Task: estimate the ωB97X-D3(BJ) result for gaseous GeH3(OMe) (name: methoxygermane).
Answer: largest H-Ge-O angle 109 degrees

Task: estimate the r²SCAN+rVV10//rev-vdW-DF2 result for the elementary step Al(CH3CH(CH2)CH3)Cl2* → CH3CH(CH2)CH3* + AlCl2* on Al3Ta(110) with Al termination (remark: this method puts whole depositions too far uphill).
Answer: reaction energy (each species adsorbed separately) 0.71 eV

Task: estimate the DFT-r2SCAN result for an O atom (bonded to 2 In and 1 Ga; 2.74 Å from the defect) at an O vacancy holding one H (charge -1; as H on metal; the missing O was bonded to 1 In, 1 Ga and 2 Zn; nearest metals In at 1.4 Å, In at 2.1 Å, In at 2.1 Å, Zn at 3.0 Å and Ga at 3.4 Å) in amorphous oxide with a metal composition of In:Ga:Zn = 4:2:3 (remark: such values missed their lab check; a learned potential made the glass; metals trap two of the electrons, and in HSE06 such forms are almost never as stable as charge +1).
Answer: quadrupole coupling C_Q of ¹⁷O 4.86 MHz and field-gradient asymmetry η 0.52

Task: estimate the DFT-r2SCAN result for Hf0.5Zr0.5O2 (Pca2₁) doped with Ce at 6.25% of the cation sublattice (ε_biax = +1%, (001) film, one Hf15Zr15Ce2O64 SQS, monodomain, axes: 1 long, 3 along P (P = 0 in fluorite)) (remark: not checked against measurements).
Answer: piezoelectric constant d33,f of a clamped film (along its normal) -4.87 pm/V

Task: estimate the DFT-r2SCAN result for the Σ5 (110)/(7-10) asymmetric tilt grain boundary with a [001] tilt axis in FCC Cu.
Answer: radius of the largest interstitial hole, to the nearest nucleus 2.00 Å

Task: estimate the transition-state theory on r²SCAN+rVV10 result for acetic acid adsorbed on clean (110) surface of tungsten (1.13 nm² slab cell, gas phase at 10 Pa) (remark: the adsorbed molecule has a nearly broken bond).
Answer: log10 of the equilibrium fractional coverage by the intact molecule, ignoring reactions (250 °C) 0.0

Q: What does ωB97M-V//ωB97X-D3(BJ) give for Cl atom loss from gaseous Si3Cl8 to form SiCl3SiClSiCl3 (parent molecule: octachlorotrisilane) (remark: not checked against measurements)?
A: The bond dissociation energy at 0 K is 4.53 eV.

Task: estimate the r²SCAN+rVV10 result for the etch step HBr(g) → Br (on 1 Zr) + H (on 1 O) (HBr splitting its H-Br bond, starting over Zr and O) on pristine monoclinic ZrO2(-111) (1.33 nm² supercell) (remark: not checked against measurements).
Answer: reaction energy (from the separated reactants to the product) -2.15 eV

Q: What does DFT (LDA) give for tetragonal (P42/nmc) ZrO2 doped with Sn on 6.25% of the cation sites, plus uncompensated vacancies on 3.12% of the O sites (cell and ions relaxed to zero stress, single Zr30Sn2O62 SQS cell) (remark: not checked against measurements)?
A: The mean optical permittivity is 5.77.

Q: What does r²SCAN+rVV10 give for the reaction C2H5S* + H* → EtSH at a full inhibitor layer of ethanethiol (bound by EtSH + OH* → C2H5S* + H2O; 4.5 per nm²) on amorphous Al2O3 with 7.2×10¹⁴ OH/cm² (surface cell area 1.11 nm²) (remark: this method missed its lab check on layers' densities and losses; an unconfirmed saddle; one patch of a glass that a learned potential made; the slab has a lower form)?
A: The activation barrier is 0.85 eV.

Task: estimate the r²SCAN on r²SCAN+rVV10 geometries result for the adsorbed product of the step Si-H* + SiCl4 → Si-SiCl3* + HCl on Si(100)-(2×1), with one H on each dimer atom (coverage 0.85 per nm²) (remark: the product may have lower forms).
Answer: shift of the vacuum level by the adsorbate (relative to the adsorbate-free surface) 0.35 eV

Q: What does transition-state theory on rev-vdW-DF2//r²SCAN+rVV10 give for the reaction N-H* + SiH2Cl2 → N-SiH2Cl* + HCl (first ligand exchange) on β-Si3N4(0001) with 6.0 NH2 and 6.0 NH per nm² (1.50 nm² cell) (remark: r2SCAN+rVV10 missed its lab check on barriers; the products lie above the transition state; the saddle may be that of another motion)?
A: The log10 of the rate of crossing the barrier in s⁻¹ (from the gas at 1 Torr, per free site, 100 °C) is 1.3, the log10 of the rate of crossing the barrier in s⁻¹ (from the gas at 1 Torr, per free site, 200 °C) is 1.0, the log10 of the rate of crossing the barrier in s⁻¹ (from the gas at 1 Torr, per free site, 300 °C) is 0.8, the log10 of the rate of crossing the barrier in s⁻¹ (from the gas at 1 Torr, per free site, 400 °C) is 0.7, the log10 of the rate constant of crossing the barrier in s⁻¹ (from the adsorbed state, 100 °C) is 8.7 and the log10 of the rate constant of crossing the barrier in s⁻¹ (from the adsorbed state, 200 °C) is 9.5.

Q: What does r²SCAN ΔSCF on r²SCAN+rVV10 geometries give for a C atom (bonded to 2 H, N and C; one of 3 alike) of intact adsorbed NEt3 on a-HfO2 with OH coverage of 6.7 nm⁻² (surface concentration Γ = 0.84 nm⁻²) (remark: its lab check passed, but had no case like this; one small patch, and a learned potential made the glass)?
A: The core-level C 1s binding energy (from the vacuum level of the adsorbate-free surface, calibrated to one measured line) is 290.05 eV.

Task: estimate the optB88-vdW//rev-vdW-DF2 result for atomic O adsorbed on Ir(111) precovered with 3.1 acac per nm² (1.61 nm² cell, acac: acetylacetonate) (remark: the same calculation in rev-vdW-DF2 missed its lab check on clean surfaces; the layer rearranges into a lower form than its reference; the search may have missed a lower arrangement of the layer; the clean surface's cell may differ in width).
Answer: change in adsorption energy from the clean surface (positive if weaker) 0.13 eV

Task: estimate the r²SCAN ΔSCF result for a Ga atom (with a share of the trapped electrons; neighbours O at 1.88, 1.89 and 1.90 Å; nearest metal Ga at 2.48 Å; 1.66 Å from the defect) at an O vacancy holding one H (charge -1; as H on metal; the missing O was bonded to 1 In and 2 Ga; nearest metals Ga at 1.5 Å, Ga at 1.7 Å, In at 2.7 Å, Zn at 3.1 Å and In at 3.5 Å) in amorphous oxide with a metal composition of In:Ga:Zn = 1:3:2 (remark: not checked against measurements; a learned potential made the glass; metals trap two of the electrons, and in HSE06 such forms are almost never as stable as charge +1; without the cell's charged background, about 0.2 eV higher per unit of positive charge).
Answer: core-level Ga 2p binding-energy shift (relative to its element's mean in the defect-free film) -0.30 eV

Q: What does harmonic transition-state theory on RPBE//rev-vdW-DF2 give for the splitting of surface-bound N2H4 into surface-bound NH2NH and H on the ruthenium (0001) surface already carrying 1.3 ethylcyclopentadienyl ligands per square nanometer (supercell area of 1.59 nm²)?
A: The log10 of the forward rate constant in s⁻¹ (200 °C) is 4.3, the log10 of the forward rate constant in s⁻¹ (300 °C) is 5.9, the log10 of the forward rate constant in s⁻¹ (400 °C) is 7.0 and the log10 of the backward rate constant in s⁻¹ (300 °C, per site at unit coverages) is 1.6.